Simulation summary

Calculations on one CH4 molecule in hydrogenated amorphous silicon carbonitride (a-SiCN:H, 39 at.% H, Si36N22C28H54 cell) (at one supercell's bottleneck, with a closest H–H contact of 1.70 Å and its centre 1.97 Å from the nearest atom of the empty host) with r²SCAN on r²SCAN+rVV10 geometries (remark: not checked against measurements; the glass is a bond-switching model) yield a barrier to permeation (highest point of the easiest path through the glass, relative to the free gas) of 0.96 eV and a barrier to diffusion (highest point of the easiest path through the glass, relative to the lowest site) of 0.91 eV.
With r²SCAN on r²SCAN+rVV10 geometries, we obtain for one Xe atom in organosilicate glass (SiCOH) with 25% of its bridges as Si-CH2-Si (Si32C16O48H32 model) (at the bottleneck of one simulation cell, in a ring of 12 Si, 3 C and 9 O atoms, centered 1.57 Å from the nearest atom of the unperturbed glass, shortest contact Xe–H 2.62 Å) (remark: not checked against measurements; the glass is a bond-switching model) a barrier to permeation (highest point of the easiest path through the glass, relative to the free gas) of 1.21 eV and a barrier to diffusion (highest point of the easiest path through the glass, relative to the lowest site) of 1.33 eV.
Calculations on one N2 molecule in borophosphosilicate glass with three B and two P to 14 Si (modelled as Si28B6P4O75) (at one cell's bottleneck, in a ring of 9 Si, 2 B and 11 O atoms, centred 1.99 Å from the nearest atom of the undisturbed glass, closest contact N to B 2.56 Å) with PBE0-D3(BJ) on r²SCAN+rVV10 geometries (remark: not checked against measurements; the glass is a bond-switching model) yield a barrier to permeation (highest point of the easiest path through the glass, relative to the free gas) of 0.97 eV and a barrier to diffusion (highest point of the easiest path through the glass, relative to the lowest site) of 1.18 eV.
With PBE0-D3(BJ) on r²SCAN+rVV10 geometries, we obtain for one HCl molecule in a-SiC:H (42 at.% H, Si40C44H60) (remark: not checked against measurements; the glass is a bond-switching model; for the intact gas, which may also react with the glass; in some cells a lower path may be missing, or the gas reacts beyond the saddle) a barrier to permeation (highest point of the easiest path through the glass, relative to the free gas, median over 5 cells) of 1.99 eV and a barrier to diffusion (highest point of the easiest path through the glass, relative to the lowest site, median over 5 cells) of 2.04 eV.
Calculations on one H2 molecule in hydrogenated a-Si containing 10 atomic percent hydrogen (represented by H12Si108) (within the 7-membered silicon ring at a single cell's bottleneck, centred 1.97 Å from the nearest atom of the undeformed glass, tightest contact 1.94 Å between H and Si) with r²SCAN+rVV10 (remark: not checked against measurements; a learned potential made the glass; for the intact gas, which may also react with the glass) yield a barrier to permeation (highest point of the easiest path through the glass, relative to the free gas) of 1.60 eV, a barrier to diffusion (highest point of the easiest path through the glass, relative to the lowest site) of 1.67 eV and a zero-point correction to the barrier to permeation of 0.11 eV.
With r²SCAN on r²SCAN+rVV10 geometries, we obtain for one NH3 molecule in SiBCN glass (H atomic fraction 8%, model stoichiometry Si28B24N54C8H10) (at one supercell's bottleneck, with a closest H–N contact of 1.93 Å and its centre 1.47 Å from the nearest atom of the empty host) (remark: not checked against measurements; the glass is a bond-switching model; for the intact gas, which may also react with the glass; the gas only turns or shifts at the saddle; counted from a lower form of the glass; a lower path may be missing) a barrier to permeation (highest point of the easiest path through the glass, relative to the free gas) of 2.71 eV and a barrier to diffusion (highest point of the easiest path through the glass, relative to the lowest site) of 3.64 eV.
Calculations on one Ar atom in SiOCN glass (H atomic fraction 11%, model stoichiometry Si40O40N18C10H14) (bottleneck of one cell, ring = 7 Si + 2 N + 5 O, d(bottleneck center–nearest atom) = 1.81 Å in the unperturbed host, guest–host d_min = 2.50 Å for Ar···O) with r²SCAN on r²SCAN+rVV10 geometries (remark: not checked against measurements; the glass is a bond-switching model) yield a barrier to permeation (highest point of the easiest path through the glass, relative to the free gas) of 2.89 eV and a barrier to diffusion (highest point of the easiest path through the glass, relative to the lowest site) of 2.98 eV.
With rev-vdW-DF2 on r²SCAN+rVV10 geometries, we obtain for one triplet O2 molecule in densified glassy SiO2 (at the bottleneck of one simulation cell, in a ring of 10 Si and 10 O, centered 1.96 Å from the nearest atom of the unperturbed glass, shortest O–O contact 2.38 Å) (remark: not checked against measurements; the glass is a bond-switching model; the search can miss sites where the gas takes an electron or reacts) a barrier to permeation (highest point of the easiest path through the glass, relative to the free gas) of 1.16 eV and a barrier to diffusion (highest point of the easiest path through the glass, relative to the lowest site) of 1.37 eV.
Calculations on one He atom in amorphous HfO2 (at one cell's bottleneck, in a ring of 3 Hf and 3 O atoms, centred 1.62 Å from the nearest atom of the undisturbed glass, closest contact He to O 1.94 Å) with r²SCAN+rVV10 (remark: not checked against measurements; a learned potential made the glass) yield a barrier to permeation (highest point of the easiest path through the glass, relative to the free gas) of 2.18 eV, a barrier to diffusion (highest point of the easiest path through the glass, relative to the lowest site) of 1.59 eV and a zero-point correction to the barrier to permeation of 0.10 eV.
With r²SCAN on r²SCAN+rVV10 geometries, we obtain for one Xe atom in PSG with a 1:8 P:Si atomic ratio (modeled as Si32P4O74) (bottleneck of one cell, ring = 9 Si + 1 P + 10 O, d(bottleneck center–nearest atom) = 2.3 Å in the unperturbed host, guest–host d_min = 2.79 Å for Xe···O) (remark: not checked against measurements; the glass is a bond-switching model) a barrier to permeation (highest point of the easiest path through the glass, relative to the free gas) of 2.78 eV and a barrier to diffusion (highest point of the easiest path through the glass, relative to the lowest site) of 2.69 eV.
Calculations on one NH3 molecule in sp²-hybridized amorphous BN (in a ring of 8 B and 8 N atoms at the bottleneck of a single cell, with a closest contact of 1.95 Å (H–B), centered 1.71 Å from the nearest atom in the unperturbed amorphous structure) with r²SCAN on r²SCAN+rVV10 geometries (remark: not checked against measurements; the glass is a bond-switching model; for the intact gas, which may also react with the glass; a lower path may be missing) yield a barrier to permeation (highest point of the easiest path through the glass, relative to the free gas) of 2.69 eV and a barrier to diffusion (highest point of the easiest path through the glass, relative to the lowest site) of 5.30 eV.
Calculations on one CO2 molecule in organosilicate glass (SiCOH) with two methyl groups to three Si (modelled as Si27C18O45H54) (at one cell's bottleneck, centred 1.99 Å from the nearest atom of the undisturbed glass, closest contact O to H 2.29 Å) with PBE0-D3(BJ) on r²SCAN+rVV10 geometries (remark: not checked against measurements; the glass is a bond-switching model; one of the path's saddles is unconfirmed, so the barrier may be too low; a lower path may be missing) yield a barrier to permeation (highest point of the easiest path through the glass, relative to the free gas) of 0.05 eV and a barrier to diffusion (highest point of the easiest path through the glass, relative to the lowest site) of 0.35 eV.
With r²SCAN+rVV10, we obtain for one Cl2 molecule in fluorosilicate glass (SiOF) with 7 atomic percent fluorine (model composition Si36F8O68) (in the ring of 11 Si and 11 O forming one cell's limiting constriction, whose centre lies 2.14 Å from the nearest atom of the undistorted network, shortest contact 2.73 Å for Cl···O) (remark: not checked against measurements; the glass is a bond-switching model) a barrier to permeation (highest point of the easiest path through the glass, relative to the free gas) of 1.36 eV, a barrier to diffusion (highest point of the easiest path through the glass, relative to the lowest site) of 1.89 eV and a zero-point correction to the barrier to permeation of 0.04 eV.
With PBE0-D3(BJ) on r²SCAN+rVV10 geometries, we obtain for one H2 molecule in Si3N4 with an amorphous structure (in the ring of 4 Si and 4 N forming one cell's limiting constriction, whose centre lies 1.65 Å from the nearest atom of the undistorted network, shortest contact 1.89 Å for H···N) (remark: not checked against measurements; a learned potential made the glass; for the intact gas, which may also react with the glass) a barrier to permeation (highest point of the easiest path through the glass, relative to the free gas) of 3.03 eV and a barrier to diffusion (highest point of the easiest path through the glass, relative to the lowest site) of 2.82 eV.
With rev-vdW-DF2 on r²SCAN+rVV10 geometries, we obtain for one N2 molecule in HfSiO4 with an amorphous structure (remark: not checked against measurements; a learned potential made the glass; in some cells what the saddle joins is unconfirmed, or the top is approximate, as no saddle converged) a barrier to permeation (highest point of the easiest path through the glass, relative to the free gas, median over 5 cells) of 1.90 eV and a barrier to diffusion (highest point of the easiest path through the glass, relative to the lowest site, median over 5 cells) of 1.82 eV.
With rev-vdW-DF2 on r²SCAN+rVV10 geometries, we obtain for one Ar atom in AlN with an amorphous structure (in a ring of 5 Al and 5 N atoms at the bottleneck of a single cell, with a closest contact of 2.21 Å (Ar–Al), centered 1.34 Å from the nearest atom in the unperturbed amorphous structure) (remark: not checked against measurements; a learned potential made the glass; bonds of the glass change; a lower path may be missing) a barrier to permeation (highest point of the easiest path through the glass, relative to the free gas) of 7.56 eV and a barrier to diffusion (highest point of the easiest path through the glass, relative to the lowest site) of 5.40 eV.
With PBE0-D3(BJ) on r²SCAN+rVV10 geometries, we obtain for one NO molecule in hydrogenated amorphous silicon carbonitride (a-SiCN:H, 21 at.% H, Si46N32C26H28 cell) (remark: not checked against measurements; the glass is a bond-switching model; the search can miss sites where the gas takes an electron or reacts; for the intact gas, which may also react with the glass; may be too low, as a cell with no path isn't counted; in some cells the gas reacts beyond the saddle) a barrier to permeation (highest point of the easiest path through the glass, relative to the free gas, median over 3 cells) of 1.01 eV and a barrier to diffusion (highest point of the easiest path through the glass, relative to the lowest site, median over 3 cells) of 1.32 eV.
Calculations on one Ar atom in Al2SiO5 with an amorphous structure (bottleneck of one cell, ring = 4 Al + 2 Si + 6 O, d(bottleneck center–nearest atom) = 1.96 Å in the unperturbed host, guest–host d_min = 2.55 Å for Ar···O) with PBE0-D3(BJ) on r²SCAN+rVV10 geometries (remark: not checked against measurements; a learned potential made the glass; bonds of the glass change) yield a barrier to permeation (highest point of the easiest path through the glass, relative to the free gas) of 2.69 eV and a barrier to diffusion (highest point of the easiest path through the glass, relative to the lowest site) of 2.34 eV.
With r²SCAN+rVV10, we obtain for one He atom in methyl-terminated OSG (SiCOH) with Me/Si ≈ 0.33 (Si30C10O55H30 cell) (at the bottleneck found in one amorphous cell, encircled by 9 Si and 9 O atoms, centered 2.13 Å from the closest unperturbed network atom, He and H making the closest contact at 2.21 Å) (remark: not checked against measurements; the glass is a bond-switching model; the top is approximate, as no saddle converged) a barrier to permeation (highest point of the easiest path through the glass, relative to the free gas) of 0.06 eV, a barrier to diffusion (highest point of the easiest path through the glass, relative to the lowest site) of 0.09 eV and a zero-point correction to the barrier to permeation of 0.03 eV.
Calculations on one Ne atom in amorphous Si4O5N2 (at one cell's bottleneck, in a ring of 6 Si, 3 N and 3 O atoms, centred 2.05 Å from the nearest atom of the undisturbed glass, closest contact Ne to O 2.38 Å) with r²SCAN+rVV10 (remark: not checked against measurements; a learned potential made the glass; the top is approximate, as no saddle converged) yield a barrier to permeation (highest point of the easiest path through the glass, relative to the free gas) of 0.49 eV, a barrier to diffusion (highest point of the easiest path through the glass, relative to the lowest site) of 0.65 eV and a zero-point correction to the barrier to permeation of 0.03 eV.
Calculations on one CH4 molecule in amorphous SiO2 with one OH group per six Si atoms (Si36O75H6 model) with rev-vdW-DF2 on r²SCAN+rVV10 geometries (remark: not checked against measurements; the glass is a bond-switching model; in some cells counted from a lower form of the glass, or a lower path may be missing) yield a barrier to permeation (highest point of the easiest path through the glass, relative to the free gas, median over 5 cells) of 0.90 eV and a barrier to diffusion (highest point of the easiest path through the glass, relative to the lowest site, median over 5 cells) of 1.24 eV.
With rev-vdW-DF2 on r²SCAN+rVV10 geometries, we obtain for one H2 molecule in Al2O3 with an amorphous structure (in the ring of 5 Al and 5 O forming one cell's limiting constriction, whose centre lies 1.83 Å from the nearest atom of the undistorted network, shortest contact 1.95 Å for H···O) (remark: not checked against measurements; a learned potential made the glass) a barrier to permeation (highest point of the easiest path through the glass, relative to the free gas) of 2.06 eV and a barrier to diffusion (highest point of the easiest path through the glass, relative to the lowest site) of 1.80 eV.
With r²SCAN+rVV10, we obtain for one He atom in GeS2 with an amorphous structure (at one supercell's bottleneck, with a closest He–S contact of 2.63 Å and its centre 2.38 Å from the nearest atom of the empty host) (remark: not checked against measurements; a learned potential made the glass; a lower path may be missing) a barrier to permeation (highest point of the easiest path through the glass, relative to the free gas) of 0.21 eV, a barrier to diffusion (highest point of the easiest path through the glass, relative to the lowest site) of 0.21 eV and a zero-point correction to the barrier to permeation of 0.03 eV.
Calculations on one CO2 molecule in amorphous Si42C10O64 cell representing H-free SiOC with 9 at.% C (at the bottleneck of one cell, ring of 10 Si, 1 C and 9 O atoms, centered 2.43 Å from the nearest atom of the unperturbed glass, shortest contact C–O 2.52 Å) with r²SCAN+rVV10 (remark: not checked against measurements; the glass is a bond-switching model; for the intact gas, which may also react with the glass) yield a barrier to permeation (highest point of the easiest path through the glass, relative to the free gas) of 0.35 eV, a barrier to diffusion (highest point of the easiest path through the glass, relative to the lowest site) of 0.87 eV and a zero-point correction to the barrier to permeation of 0.04 eV.